First-principles data

Formula	Symmetry	Functional	V/N [A^3/atom]
Sr<sub>3</sub>Mg<sub>2</sub>In<sub>3</sub>	Cmcm	r²SCAN	32.2
C<sub>8</sub>H<sub>10</sub>N<sub>4</sub>NiO<sub>6</sub>	P2<sub>1</sub>/c	r2SCAN+rVV10	8.7